Computed values

compound  case  functional  remark  final-state energy relative to the isolated neutral dangling bond, gas-phase H2 and a hole at the GaN VBM [eV]
an N dangling bond (backed by three Ga) near the interface of Si3N4 on the polar faces of GaN  0.8 Å into the GaN from interface 2, the N face, (000-1), of GaN against Si3N4, total charge +1, reaction: N-H + H on an anion → bare N + H2  HSE  one path at one site in one model; the end is hardly a minimum; a lower spin state wasn't relaxed; not checked against measurements  -0.08